crystal & case & functional & remark & work function change upon coating [eV] \\
\hline
Ir(111) (clean surface) & ordered monolayer of the carboxylic acid C8H8O2 (R-COOH → RCOO* + ½ H2, R = benzyl), 3.93 molecules/nm², 2 per cell & BEEF-vdW on rev-vdW-DF2 geometries & this kind of calculation missed its lab check; such changes were mostly too negative & -1.66 \\